{"compound": "low-density amorphous InGaZnO4 (5.53 g/cm³)", "system": "Ga atom (bonded to 4 O; 3.89 Å from the defect) at an O vacancy holding one H (charge -1; as H on metal; the missing O was bonded to 1 In and 2 Ga; nearest metals Ga at 1.6 Å, In at 2.3 Å, Ga at 2.6 Å, Zn at 3.5 Å and Ga at 3.5 Å)", "method": "HSE06 on r²SCAN geometries", "remark": "such values missed their lab check; a learned potential made the glass; metals trap two of the electrons, and in HSE06 such forms are almost never as stable as charge +1; includes a lasting rearrangement of the glass", "quadrupole coupling C_Q of ⁷¹Ga [MHz]": -15.5}
{"compound": "Ni cluster (n = 4) deposited on α-cristobalite SiO2(101) with 4.9 Q³ (single) silanols per nm²", "system": "most stable cluster geometry obtained, surface reaction not included", "method": "GGA-PBEsol", "remark": "the same calculation in r2SCAN+rVV10 missed its lab check; may include a change of the surface itself; rests on an intact structure that is metastable against reacting with the surface; a cluster changed between flat and heaped in this method; the flat form isn't level", "binding energy per atom against isolated adatoms (positive if bound) [eV]": 0.95, "energy to detach one atom as an isolated adatom [eV]": 1.75, "energy per atom relative to the bulk metal [eV]": 2.48, "binding energy per atom against free atoms (positive if bound) [eV]": 2.98, "energy to split into adsorbed clusters of 2 and 2 atoms [eV]": 2.82}